Computed values

formula; space group; case; theory; remark; ZPE-uncorrected E_bind(I_i–vacancy) with attraction taken as positive [eV]; I–vacancy binding energy (relative to interstitial I, positive for attraction, with r2SCAN ZPE correction) [eV]
nickel monosilicide (NiSi); #62; iodine trapped by the nickel vacancy, I coordination: 5 Ni + 4 Si, one Si atom shifted from Si site to Ni site; r2SCAN+rVV10 on rescaled r2SCAN geometries; "not checked against measurements; the lowest interstitial has a host atom off its site, which may take a high barrier to reach; the small cell strains the interstitial, raising its energy"; 2.27; 2.27